Simulation summary

Formula  Symmetry  System  Theory  Remark  Highest-frequency Γ mode without LO–TO splitting [cm-1]
Y4In3GaSe2  Pm  +1.6% uniaxial strain along [010]  PET-OMat-S (machine-learned potential)  without LO-TO splitting  215
Ba2Cd3Ge  R-3m  -  PET-MAD-S 1.6 (machine-learned potential)  without LO-TO splitting  140